DFT results

Formula, Symmetry, System, Theory, Remark, Result
cubic Cu, "Fm-3m, #225", "Ge impurity on the (111) surface, (332) vicinal, no reconstruction, step B (close-packed, triangular microfacet), 11.7 Å terraces, 1 Ge/7.6 Å of step, vs. first-layer Ge_Cu at mid-terrace", PBEsol, not checked against measurements; sensitive to the k-mesh, "site energy (in place of a step-edge Cu atom) -0.18 eV; site energy (in place of a top-layer Cu atom at the step's foot) 0.45 eV; site energy (attached to the step as an adatom, with the extra Cu atom at the bulk's energy) 0.21 eV; site energy (as an adatom on the terrace, with the extra Cu atom at the bulk's energy) 1.00 eV"
Rh, Fm-3m, "solute Sn on the (111) surface, unreconstructed, with the B step (close-packed, with a triangular microfacet), on the vicinal (332) surface with terraces 12.3 Å wide, one Sn per 8.0 Å of step, relative to Sn in place of a top-layer Rh atom in the terrace's middle", PBEsol, not checked against measurements, "site energy (in place of a step-edge Rh atom) -0.42 eV; site energy (in place of a top-layer Rh atom at the step's foot) 0.93 eV; site energy (attached to the step as an adatom, with the extra Rh atom at the bulk's energy) -0.16 eV; site energy (as an adatom on the terrace, with the extra Rh atom at the bulk's energy) 0.64 eV"